Within PBEsol, NiPd3Fe3Mn in Pmm2 (at p = 2 GPa) is found to have a net spin moment of 1.71 Bohr magnetons per atom.